Computed values

1. InMo3Te3 (P63/m): r2SCAN density 7.10 g/cm³, energy above competing phases -4 meV/atom, cohesive energy 4.02 eV/atom
2. LiTl3Br6 (P-3m1): r²SCAN+rVV10 density 5.96 g/cm³, energy above competing phases 25 meV/atom, cohesive energy 2.70 eV/atom
3. Cs2S2O3·H2O (C2/m, No. 12): r²SCAN+rVV10 density 3.72 g/cm³, energy above competing phases 25 meV/atom, cohesive energy 3.92 eV/atom
4. U7N6Te4 (I4/mmm, No. 139): PBE density 11.01 g/cm³, energy above competing phases 19 meV/atom, cohesive energy 6.22 eV/atom, states at Fermi level 1.44 per eV per atom